We ran PET-OMat-S (machine-learned potential) on Fe3Pt [R-3m, rhombohedral] (remark: without LO-TO splitting) and found that its top optical phonon is 254 cm-1.
When RuO2 [P42/mnm] (-2.25% biaxial strain in the (001) plane) is calculated with HISS (remark: without LO-TO splitting), the top optical phonon is 855 cm-1. Experiment gives unstrained RuO2 (rutile, P42/mnm) a highest zone-centre phonon of 716 cm⁻¹ (single crystal, B2g, highest of Raman-active modes only, Raman scattering).
When Hf2PtSe3Te3 [Cm, monoclinic] (-2% uniaxial deformation along [010]) is calculated with rVV10 (remark: without LO-TO splitting), the top optical phonon is 206 cm-1.
When AgAuCuTe4V [P222, orthorhombic] is calculated with r²SCAN (remark: without LO-TO splitting), the top optical phonon is 271 cm-1.
We ran EAM (force field) on Pt5W [P-62m, hexagonal] (pressure: 1.5 GPa) (remark: without LO-TO splitting) and found that its top optical phonon is 151 cm-1.
When In3AlN3As [Pmm2] is calculated with PET-OMat-S (machine-learned potential) (remark: without LO-TO splitting), the top optical phonon is 538 cm-1.
When AgF6KPt [P312, trigonal] is calculated with GGA-PBEsol (remark: without LO-TO splitting), the top optical phonon is 565 cm-1.
When ZrPd2Au [I4/mmm] (at 10 GPa) is calculated with GGA-PBEsol (remark: without LO-TO splitting), the top optical phonon is 202 cm-1.